Task: estimate the PBE result for ordered PbTe₀.₇₅S₀.₂₅ (Pm3̄m) (remark: doubtful: the cell and its end members may not have kept one structure).
Answer: enthalpy of mixing ΔH_mix from the Fm3̄m end members PbS and PbTe 56.53 meV/atom

Q: What does B3PW91 give for Pb4TeS3 (Pm-3m) (remark: doubtful: it includes the strain energy of another functional's geometry)?
A: The enthalpy of mixing ΔH_mix from the Fm3̄m end members PbS and PbTe is 75.20 meV/atom.